{"formula": "Rh", "sg": "Fm-3m", "case": "kink in the B step (close-packed, with a triangular microfacet) on the (111) surface, unreconstructed, from the vicinal (13 15 7) surface with kinks 9.3 Å apart and terraces 7.7 Å wide", "xc": "PBEsol", "remark": "the same calculation in r2SCAN+rVV10 missed its lab check", "formation energy per kink [meV]": 288, "estimated mean separation of thermally excited kinks (25 °C, independent-kink approximation) [nm]": 9700, "estimated mean separation of thermally excited kinks (200 °C, independent-kink approximation) [nm]": 150, "estimated mean separation of thermally excited kinks (400 °C, independent-kink approximation) [nm]": 19}
{"formula": "low-cristobalite SiO2(101) surface with 4.9 F per 100 Å²", "case": "etch step (*O)SiF3 + HCl(g) → *OH + SiClF3(g) (HCl breaking the last Si-O back bond; once the site has reacted with 2 HF), simulation cell of 1.63 nm²", "xc": "r2SCAN+rVV10", "zero-point contribution to the activation barrier measured from the adsorbed reactant [eV]": -0.01, "zero-point vibrational energy (ZPVE) contribution to the transition state energy relative to isolated reactants [eV]": 0.03, "change in zero-point energy upon adsorption, before reaction [eV]": 0.05, "change in zero-point energy from isolated reactants to isolated products [eV]": 0.10}
{"formula": "atomic Zn adsorbed on Mo(110) precovered with 14.3 Zn per nm²", "case": "1.12 nm² cell", "xc": "r2SCAN+rVV10//rev-vdW-DF2", "remark": "the same calculation in rev-vdW-DF2 missed its lab check on clean surfaces", "adsorption energy E_ads (negative = bound) [eV]": -1.08, "adsorption energy difference from the bare surface (positive if weaker) [eV]": 0.82}
{"formula": "a-HfO2 with an OH site density of 6.7 sites/nm²", "case": "reaction Ru(tmm)(CO)3 → Ru(tmm)(CO)2* + CO (Ru(tmm)(CO)3 = tricarbonyl(trimethylenemethane)ruthenium) at a full inhibitor layer of 3-hexyne (bound by hexyne + H* → C6H11*; 2.5 per nm²), at a gas pressure of 10 Pa, in a 1.19 nm² simulation cell", "xc": "transition-state theory on r2SCAN+rVV10", "remark": "not checked against measurements; a higher saddle may lie on the way; from a constrained structure, not a true saddle; one patch of a glass that a learned potential made; the separated products may be too high; with estimated vibrations", "log10 of the site-normalized net reaction rate in s⁻¹ at 150 °C, with competing channels neglected": -36.5, "log10 of the site-normalized net reaction rate in s⁻¹ at 250 °C, with competing channels neglected": -29.6, "log10 of the site-normalized net reaction rate in s⁻¹ at 350 °C, with competing channels neglected": -24.9}
{"formula": "gaseous WHCl4⁺", "case": "singlet, cation of: tetrachlorohydridotungsten", "xc": "ωB97X-D3(BJ)", "Hirshfeld charge on W [e]": 0.66, "Hirshfeld charge on H [e]": 0.01, "least positive Hirshfeld charge at a single Cl center [e]": 0.07, "maximum Cl partial atomic charge (Hirshfeld) [e]": 0.10}
{"formula": "amorphous InGaZnO4 of low density (4.75 g/cm³)", "case": "O atom (bonded to 3 In and 1 Zn; 2.86 Å from the defect) at an O vacancy holding one H (charge -1; as H on metal; the missing O was bonded to 2 In and 1 Ga; nearest metals Ga at 1.7 Å, In at 2.6 Å, Ga at 3.2 Å, Zn at 3.3 Å and In at 3.5 Å)", "xc": "HSE06 on r2SCAN geometries", "remark": "such values missed their lab check; a learned potential made the glass; it may ionize in a larger cell; metals trap two of the electrons, and in HSE06 such forms are almost never as stable as charge +1", "¹⁷O C_Q [MHz]": 2.46}
{"formula": "bare wurtzite ZnO(10-10)", "case": "ordered monolayer of the phosphonic acid C4H11O3P (R-PO(OH)2 → RPO3H* + H*, R = butyl, H* on a surface anion), 2.39 molecules per nm², 2 per cell", "xc": "r2SCAN+rVV10 on rev-vdW-DF2 geometries", "remark": "this kind of calculation missed its lab check; such changes were mostly too negative; protons moved, so the layer isn't quite the equation's product", "work function shift relative to the uncoated surface, from the vacuum potential step in the absence of band bending [eV]": -0.37}
{"formula": "RhAl (rhodium aluminide)", "sg": "No. 221", "case": "antiphase boundary with (110) as its boundary plane, 1/2[1-11] shift, relaxed sideways from the ideal position, strained 3% in tension perpendicular to the fault, work against the constant load included", "xc": "PBEsol on r2SCAN geometries", "remark": "the same calculation in r2SCAN missed its lab check", "fault energy per unit area [mJ/m²]": 485}
{"formula": "Si-terminated PtSi(011) surface with adsorbed F atoms (lattice axes b < a < c)", "case": "in-plane cell area 1.58 nm²", "xc": "r2SCAN+rVV10//rev-vdW-DF2", "remark": "not checked against measurements; the surface itself rearranges; lies above a mixture of thinner and denser layers in rev-vdW-DF2; may be far too high, as forms that rebuild the surface were set aside", "adlayer formation energy per adsorbate at 7.6/nm², with gas-phase F2 as the reference state [eV]": -4.40}
{"formula": "substitutional Rh on the Ta site in amorphous Ta4N5", "case": "mean value over the sites sampled", "xc": "r²SCAN", "remark": "a learned potential made the glass", "Rh Bader charge [e]": -0.01, "volume assigned to rhodium by Bader partitioning of the charge density [Å³]": 17.1, "magnetic moment of the rhodium atom, m(Rh) [μ_B]": 0.0, "nearest-neighbor distance of Rh [angstrom]": 2.07}
{"formula": "GeCl3 + O2CH dissociation channel of the isolated GeCl3(O2CH) molecule", "xc": "r2SCAN-D4//ωB97X-D3(BJ)", "remark": "not checked against measurements", "bond cleavage energy at 0 K [eV]": 3.41}
{"formula": "InF3(01-12)", "case": "reaction In* + 3 F* + 3 H2(g) → In vacancy + InH3(g) + 3 HF(g) at a top In atom (originally bonded to 6 F), 1.17 nm² cell", "xc": "r2SCAN+rVV10", "remark": "this method missed its lab check on which materials etch", "energy of the overall reaction per atom removed [eV]": 6.40}